When an F atom (bonded to W; F-W 1.80 Å; one of 3 alike) of intact adsorbed WF6 on AlN(0001), with three F for every four top Al atoms (coverage 1.00 per nm²) is calculated with r2SCAN ΔSCF on r2SCAN+rVV10 geometries (remark: not checked against measurements; the slab has an unscreened polarization field; a bond of the surface opens), the F 1s BE shift, initial-state part (reference: F bonded to W in gas-phase WF6) is 1.26 eV.
We ran r2SCAN ΔSCF on r2SCAN+rVV10 geometries on an F atom (bonded to Cl) of intact adsorbed ClF3 on bare, unpassivated (-111) surface of the monoclinic polymorph of HfO2 (coverage 0.76 per nm²) (remark: not checked against measurements; at best metastable, as a reacted form is lower) and found that its initial-state part of the F 1s shift (relative to F bonded to Cl in gaseous ClF3, 1.61 Å from its heavy neighbour) is -2.61 eV.